Simulation summary

DFT-PBEsol run on α-cristobalite SiO2(101) surface with 4.9 single silanol groups per nm², band of the Si-O stretch of OH bonded to Si (mixed with the motion of the slab's own bonds; the highest in wavenumber of 3 such; one mode per cell) at the reacting site after the step O-H* + Si(nPr)(OMe)3 → O-Si(OMe)3* + C3H8, 1.6 nm² supercell (remark: not checked against measurements; the product may have lower forms; rough, from few k-points) finished: in-plane infrared intensity Ix + Iy per cell = 47 km/mol
DFT-PBEsol run on otherwise H-covered Si(001)-2×1, band of the antisymmetric deformation of GeH3 bonded to Ge (2 modes per cell) at the reacting site after the step Ge2H6(g) → Ge2H5* + H* (at the two atoms of one dimer (bare Ge and bare Ge)), 2.4 nm² cell (remark: not checked against measurements; the product may have lower forms) finished: per-cell infrared absorption intensity for light polarized normal to the surface = 11 km/mol
DFT-PBEsol run on β-Si3N4(0001) with 6.0 NH2 and 6.0 NH per nm², band of the rock of NH2 bonded to Si (3 modes per cell) at the reacting site after the step N-H* + Hf(MeCp)2Me(OMe) → N-Hf(MeCp)2(OMe)* + CH4, 1.5 nm² cell (remark: not checked against measurements; the product may have lower forms) finished: per-cell infrared absorption intensity for light polarized normal to the surface = 1.3 km/mol
r²SCAN+rVV10 run on amorphous InGaZnO4 with a surface OH density of 6.9 nm⁻², band of the umbrella of CH3 bonded to Al (2 modes per cell) at the reacting site after the step O-H* + AlMe3 → O-AlMe2* + CH4, 1.2 nm² supercell (remark: not checked against measurements; one small patch, and a learned potential made the glass; the product may have lower forms) finished: per-cell infrared absorption intensity for light polarized normal to the surface = 12 km/mol